Simulation summary

Ba5Ca3Cd2 (P1) by vdW-DF3-opt1 (remark: doubtful: it includes the strain energy of another functional's geometry) → E_mix (ref. Ca4Cd and Ba4Cd, both I4/m) 21.26 meV per atom